[r2SCAN-D4//ωB97X-D3(BJ)] the gas-phase dissociative electron attachment e⁻ + nPrCOOH → nPr⁻ + HOCO, parent molecule: butyric acid (remark: not checked against measurements): thermochemical threshold energy at 0 K = 3.92 eV
[ωB97M-V//ωB97X-D3(BJ)] ICl2 + Cl⁻ channel of DEA to gaseous ICl3 (remark: not checked against measurements): thermochemical threshold energy at 0 K = -2.01 eV
[r²SCAN] amorphous InGaZnO4 of low density (5.24 g/cm³), O atom (bonded to 2 In and 1 Zn; 3.02 Å from the defect) at an O vacancy holding two H (charge 0; as two H on metals; the missing O was bonded to 2 Ga and 1 Zn; nearest metals Ga at 1.9 Å, Zn at 2.1 Å, Ga at 2.2 Å, In at 3.4 Å and Ga at 3.7 Å) (remark: such values missed their lab check; a learned potential made the glass): quadrupole coupling C_Q of ¹⁷O = 3.27 MHz, field-gradient asymmetry η = 0.70
[r²SCAN] cobalt disilicide (CoSi2) in Fm-3m, cubic, CaF2-type, under pure shear stress on (001) along [110] (remark: the structure may change to another form before the highest stress; past the first instability in r2SCAN): stiffness of the softest long-wavelength acoustic wave (at 14.9% shear strain) = -13.4 GPa, stiffness of the softest long-wavelength acoustic wave (at 21% shear strain) = -8.0 GPa, stiffness of the softest long-wavelength acoustic wave (at 35% shear strain) = -41.7 GPa